Computed values

| Crystal | Functional | Molar volume V/n [cm³/mol] | Mass density (ρ) [g/cc] |
|---|---|---|---|
| system GeF3(CN) | VASP (PBE-MBD) | 55.0 | 2.83 |